Computed values

## Ba3La2UAs6 [C2/m]
r²SCAN+rVV10 results
calculated smallest direct gap including spin–orbit coupling (SOC): 0.57 eV

## Y4Mg3Cu [P4/mmm]
r2SCAN results
CIE L*: 77
CIELAB a*: 2
b* coordinate in CIELAB colour space: 2
CIELAB chroma C*: 3

## orthorhombic silver gold fluoride AgAuF4 [Immm]
r²SCAN+rVV10 results
b-axis hole effective mass: 3.5 mₑ
hole effective mass along [100]: 6.0 mₑ

## tetragonal barium nickel platinum antimonide Ba2NiPt4Sb3 [P-4m2]
r2SCAN results
plasma frequency ω_p: 2.95 eV
root-mean-square Fermi velocity: 4.17 ×10⁵ m/s
ρλ: 25.7 ×10⁻¹⁶ Ω m²
plasma frequency along the direction where it is lowest: 1.41 eV
plasma frequency along the direction where it is highest: 3.48 eV
figure of merit ρλ along the optimal transport axis: 19.0 ×10⁻¹⁶ Ω m²